1. Sn₇Cd₈Cu₁₆GdTe₂₃S₈I in No. 1: r²SCAN+rVV10 formation energy -0.34 eV per atom
2. Cu4Se3 in P63/m, (11-20) surface: r2SCAN work function 5.60 eV
3. AlCu₃LiSbO₆ in No. 149: r2SCAN ρ_calc 5.55 g cm⁻³, ΔE vs. competing phases 3 meV/atom, atomization energy per atom 4.68 eV per atom
4. Cr12FeSi26 in I4/m: r2SCAN (remark: the magnetic order is undecided) largest atomic magnetic moment 1.50 μ_B, saturation magnetisation μ_0M_s 0.04 T, magnitude of the spin polarization at the Fermi level 67 %, min(E_non-FM) − EFM -11 meV per magnetic atom